Simulation summary

- Cl₈MnNa₆ in Fm-3m: PBE largest local spin magnetic moment μ_spin 4.460 Bohr magnetons
- Co₂Pd in P6₃/mmc: PET-OMat-S (machine-learned potential) mean atomic volume 12.8 Å3/atom